Calculated properties

r2SCAN+rVV10 predicts that Tl3ScSb2S6 (space group C2/m) has an n-type DOS effective mass of 0.52 m₀, a conduction band effective density of states N_c at 300 K of 9.4e+18 cm^-3, an energy separation between the two lowest conduction bands of 1.02 eV, an effective hole mass of 0.48 m₀, a m*_DOS,h of 1.8 m₀ and a 300 K effective density of valence-band states N_V of 6.1e+19 cm^-3.
r2SCAN gives Li2Mg3TiO6 (space group C2/m, monoclinic) a calculated band gap of 3.5 eV.
r2SCAN+U gives Ba2BiNiO6 (space group Fm-3m) a saturation magnetization of 0.084 T and a spin polarization at the Fermi level of 100 %.
r2SCAN gives Pt3GeSi2 (space group P21/m, monoclinic) a Pt 5d orbital occupancy per atom of 9.0, a normalized first moment of the occupied Pt 5d projected density of states about E_F of -4.40 eV, a Ge 4s orbital occupancy per atom of 1.5, a normalized first moment of the occupied Ge 4s projected density of states about E_F of -9.15 eV, a Ge 4p orbital occupancy per atom of 2.7 and a normalized first moment of the occupied Ge 4p projected density of states about E_F of -4.51 eV.